DFT results

At the r2SCAN+rVV10 level, the reaction N-SiHCl2* + H → N-SiCl2* + H2 (hydrogen abstraction by a radical; following N-H* + SiHCl3 → N-SiHCl2* + HCl; the grafted Si is bonded to one NH of the surface) on β-Si3N4(0001) with 6.0 NH2 and 6.0 NH per nm² (1.50 nm² cell) shows a zero-point energy correction to the reaction energy (separated reactants to separated products) of 0.02 eV.
According to r2SCAN+rVV10, the reaction CH3* → CH2* + H* (decomposition of an adsorbed fragment; the group's H moves to a surface Ge atom that is three or more bonds from its site) at the two atoms of one dimer (Ge-CH3 and Ge-H) on Ge(001)-(2×1) with no spectator adsorbates around the reaction site (periodic surface cell, 2.56 nm²) (remark: other bonds change too) has a zero-point energy correction to the reaction energy of -0.09 eV.
According to r2SCAN+rVV10, the ligand transfer F* + HBr → Br* + HF, which hands Br to a top Ca atom (originally bonded to 7 F) on CaF2(111) (1.52 nm² cell) has a zero-point energy correction to the reaction energy, from separated reactants to separated products of 0.07 eV.
At the r2SCAN+rVV10 level, the reaction OH* + MeOH → OMe* + H2O (surface group's replacement) on hydroxylated bixbyite Y2O3(111), with 3.1 bridging OH per nm² (1.94 nm² cell) (remark: the product isn't quite the equation's) shows a zero-point energy correction to the reaction energy (separated reactants to separated products) of -0.08 eV.
According to r2SCAN+rVV10, the reaction Si-O + HCl → Si-Cl + H-O of one molecule with one Si-O bond in a-La2Si2O7 (at one 1.63 Å bond picked for a low product, with the attacked Si bonded to 4 O, and the leaving O to 1 Si and 3 La at angles of 86°, 89° and 155° to the bond) (remark: a learned potential made the glass; other bonds change too; the molecule falls apart with no barrier; includes a lasting rearrangement of the glass) has a ZPE correction to the reaction energy (from the gas-phase molecule and pristine glass) of 0.12 eV.
At the r2SCAN+rVV10 level, the reaction AlMe3 → AlMe2* + Me* (dissociative adsorption) on bare Ti(0001) facet (periodic surface cell, 1.19 nm²) (remark: other bonds change too; r2SCAN+rVV10's magnetism here may be an artefact) shows a zero-point vibrational contribution to the energy of reaction, with the separated reactants as the zero of energy and the product as the final state of -0.02 eV.
According to r2SCAN+rVV10, the reaction MoO2Cl2 → MoO2Cl* + Cl* (dissociative adsorption) on O(2×1)/Mo(110) (θ = 0.50 ML, threefold hollow) (periodic surface cell, 1.12 nm²) (remark: other bonds change too; the path was followed in a higher electronic state) has a zero-point vibrational contribution to the energy of reaction, with the separated reactants as the zero of energy and the product as the final state of 0.02 eV.
At the r2SCAN+rVV10 level, the reaction Ta-N + NH3 → Ta-NH2 + H-N of one molecule with one Ta-N bond in a-Ta3N5 (one typical site: 2.08 Å bond, attacked Ta with 6 N neighbors, leaving N with 4 Ta neighbors, angles to the bond 99°, 103° and 110°) (remark: a learned potential made the glass; other bonds change too; the molecule splits at another bond first; the attacked bond doesn't fully break; the search may have missed a lower form) shows a ZPE correction to the reaction energy (from the gas-phase molecule and pristine glass) of 0.10 eV.
At the r2SCAN+rVV10 level, the etch step HBr(g) → Br (held as an anion, near the surface but with no covalent bond to it) + H (on 1 O) (HBr splitting its H-Br bond, starting over In and O) on hydroxylated In2O3(111) (bixbyite) carrying 3.4 bridging OH groups per nm² (supercell cross-section 1.78 nm²) shows a zero-point energy difference, product minus isolated reactants of 0.15 eV.